Computed values

PBE+D3(BJ) predicts that MoHfS₄ (P6̄m2) (remark: doubtful) has a density of states within about 0.2 eV of the Fermi level of 0.141 states/eV per atom.

PET-OMat-S (machine-learned potential) gives In2GaAlP2As2 (Pm) (Pm order with 46% unlike pairs) a volume of 25.0 Å³ per atom.